Sn4Ca3SrO12 in Pm, No. 6, In dopant on a Sn site (site 2 of 2), site fraction 1/8 by DD-r2SCANH → theoretical largest spacing between adjacent energy levels near the Fermi level 3.667 eV, theoretical ε(lowest unoccupied) − ε(highest occupied) 1.167 eV, net spin magnetization integrated over the cell 1 μ_B, maximum site-projected spin moment 0.540 μ_B
Ga2SSeTe(010) in Cc, No. 9, 10.3 Å thick by PBEsol → specific surface energy 0.55 J/m2
monoclinic aluminium niobate(001), 6.2 Å thick by PET-OMat-S (machine-learned potential) → specific surface energy 0.66 J/m2
ZnCd4SSe4(11-20) in R3m, No. 160, 8.4 Å thick by mBEEF → theoretical band gap 2.02 eV